DFT results

one-shot HSE06 on r²SCAN+rVV10 orbitals and geometries run on T-phase (P42/nmc) Hf0.5Zr0.5O2 (100) film with 8 layers of metal ions and vacuum on both sides, orientation given in the axes of a 3.6 × 3.6 × 5.2 Å cell, Hf planes alternating with Zr planes, 1 HCl per surface, in-plane cell area 37 Å² (remark: this method missed its lab check; sensitive to the arrangement of H; the k-mesh can miss a band edge) finished: IE from the bulk valence band edge (two-face mean) = 8.86 eV
r²SCAN+rVV10 run on freestanding (111)-oriented brookite (Pbca) TiO2 film 4 cation layers thick, indexed with a = 9.2 Å, b = 5.4 Å, c = 5.1 Å, coverage of 7 H2O per 74 Å² on each surface (remark: the same calculation in HSE06 missed its lab check; some molecules are loosely bound and turn easily; sensitive to the arrangement of H; the k-mesh can miss a band edge) finished: IE from the bulk valence band edge (two-face mean) = 6.95 eV
one-shot HSE06 on r²SCAN+rVV10 orbitals and geometries run on Pca2_1 ZrO2 (001) slab in vacuum (6 cation layers), polar c axis, 1×2 cell, 2 OH⁻ on the P+ face and 2 H⁺ on the P− face, 2 Gd_Zr + 1 V_O per 53 Å² cell, Gd in the outermost cation layer of the P+ face (remark: not checked against measurements; includes a lasting rearrangement of the host; sensitive to the arrangement of H; the k-mesh can miss a band edge; 4f levels left out) finished: ionization potential (IP) on the positive-polarization side = 7.30 eV, VBM depth below the vacuum level of the negative polar face = 6.29 eV, electron affinity χ of the positively poled surface = 2.32 eV, E_vac − E_CBM at the negative polar face = 1.30 eV, calculated band gap Eg (counting any surface states) = 4.98 eV
one-shot HSE06 on r²SCAN+rVV10 orbitals and geometries run on a free-standing (110) film of 6 cation layers cut from tetragonal (P42/nmc) HfO2, indexed on a 3.6 × 3.6 × 5.2 Å cell, with 2 NH3 taken up on each face per 26 Å² cell (remark: not checked against measurements; it may have no barrier to the lower form; sensitive to the arrangement of H; only metastable; the k-mesh can miss a band edge) finished: ionisation potential averaged over the two faces = 5.54 eV, electron affinity averaged over both surfaces = 0.53 eV, calculated band gap Eg (counting any surface states) = 5.01 eV
one-shot HSE06 on r²SCAN+rVV10 orbitals and geometries run on Pbcn GeO2 (110) slab model (α-PbO2 prototype, 4 cation layers, no substrate), indexed with a = 4.3 Å, b = 5.3 Å, c = 4.8 Å, coverage of 2 H2O per 33 Å² on each surface (remark: not checked against measurements; sensitive to the arrangement of H; the k-mesh can miss a band edge) finished: ionisation potential averaged over the two faces = 8.77 eV, electron affinity averaged over both surfaces = 4.24 eV, calculated band gap Eg (counting any surface states) = 4.53 eV
r²SCAN+rVV10 run on a free-standing (001) film of 6 cation layers cut from monoclinic (P21/c) ZrO2, 2×1 cell, bare, doped with 1 Nb for Zr and 1 N for O per 54 Å² cell, dopants in the middle layers (remark: not checked against measurements; the k-mesh can miss a band edge) finished: surface ionization potential on the side where the vacuum level lies higher = 8.10 eV, ionisation energy on the lower-vacuum-level side = 7.93 eV, electron affinity (EA) at the higher-vacuum-level face = 4.42 eV, EEA on the low-vacuum-level side of the slab = 4.25 eV, calculated band gap Eg (counting any surface states) = 3.68 eV
r²SCAN+rVV10 run on Pca2_1 Hf0.5Zr0.5O2 (010) slab in vacuum (6 cation layers), polar axis c, Hf and Zr in alternate planes, 2×1 cell, bare, doped with 1 Ti for Hf per 53 Å² cell, dopants in the middle layers (remark: not checked against measurements; the k-mesh can miss a band edge) finished: surface ionization potential on the side where the vacuum level lies higher = 8.12 eV, ionisation energy on the lower-vacuum-level side = 7.92 eV, electron affinity (EA) at the higher-vacuum-level face = 4.90 eV, EEA on the low-vacuum-level side of the slab = 4.70 eV, calculated band gap Eg (counting any surface states) = 3.22 eV
one-shot HSE06 on r²SCAN+rVV10 orbitals and geometries run on a free-standing (001) film of 6 cation layers cut from monoclinic (P21/c) Hf0.5Zr0.5O2, Hf and Zr in alternate planes, 2×1 cell, bare, doped with 2 Sc for Hf and 1 O vacancy per 53 Å² cell, dopants in the middle layers (remark: not checked against measurements; the k-mesh can miss a band edge) finished: ionization energy of the face with the higher pre-doping vacuum level = 8.28 eV, IE at the face with the lower vacuum level in the undoped film = 8.11 eV, electron affinity at the face with the higher pre-doping vacuum level = 3.39 eV, electron affinity of the surface that had the lower vacuum level before doping = 3.21 eV, calculated band gap Eg (counting any surface states) = 4.89 eV